DFT results

Formula & Space group & Functional & Calculated band gap [eV] \\
\hline
Mg2(SeO3)(TeO3) & #31 & HSE06 hybrid DFT & 5.04 \\